Computed values

palladium(II) metaarsenate [P-31m] (biaxially strained by +1% in the (10-10) plane, cell otherwise fixed) was studied in AM05, where its near-Fermi-level density of states (DOS, window half-width ≈ 0.2 eV) equals 0.452 states/eV per atom. Within HISS, intermetallic V2CrCu [P4/mmm] is found to have a near-Fermi-level density of states (DOS, window half-width ≈ 0.2 eV) of 0.576 states/eV per atom, an avg. Fermi velocity vF of 3.909 10⁵ m/s, a G_VRH of 73.91 GPa, a VRH Young's modulus of 200.0 GPa, a stiffness matrix element C11 of 342.1 GPa and a stiffness matrix element C12 of 161.2 GPa.